| crystal | space group | method | size of the spin moment per nickel atom with spin-orbit interaction included [Bohr magnetons] | size of the spin moment per platinum atom with spin-orbit interaction included [Bohr magnetons] | net spin magnetisation including spin-orbit coupling [μB per formula unit] |
|---|---|---|---|---|---|
| TiNi2Pt8 | C2/m | r²SCAN | 0.87 | 0.14 | 2.56 |